{"compound": "pair of neutral I and Hg atoms in vacuum", "system": "screened-to-unscreened ratio of the internuclear potential, for the lowest state found", "method": "scalar-relativistic r2SCAN", "remark": "not checked against measurements", "ratio of the interatomic potential to the unscreened nuclear Coulomb repulsion at 1.5 Å": 0.00103, "ratio of the interatomic potential to the unscreened nuclear Coulomb repulsion at 1.6 Å": 0.000726, "ratio of the interatomic potential to the unscreened nuclear Coulomb repulsion at 1.8 Å": 0.000342, "ratio of the interatomic potential to the unscreened nuclear Coulomb repulsion at 2 Å": 0.000141, "ratio of the interatomic potential to the unscreened nuclear Coulomb repulsion at 2.2 Å": 3.79e-05, "ratio of the interatomic potential to the unscreened nuclear Coulomb repulsion at 2.4 Å": -1.11e-05}
{"compound": "pair of neutral Ar and W atoms in vacuum", "system": "screened-to-unscreened ratio of the internuclear potential, for the lowest state found", "method": "scalar-relativistic r2SCAN", "remark": "not checked against measurements; lacks spin-orbit coupling, which matters here", "ratio of the interatomic potential to the unscreened nuclear Coulomb repulsion at 2.8 Å": 2.86e-05, "ratio of the interatomic potential to the unscreened nuclear Coulomb repulsion at 3 Å": 1.45e-05, "ratio of the interatomic potential to the unscreened nuclear Coulomb repulsion at 3.25 Å": 4.64e-06}